Calculated properties

| Crystal | Symmetry | Functional | Calculated band gap [eV] |
|---|---|---|---|
| cubic C1 Sn1 Y3 | Pm3̄m, #221 | HISS | 0.00 |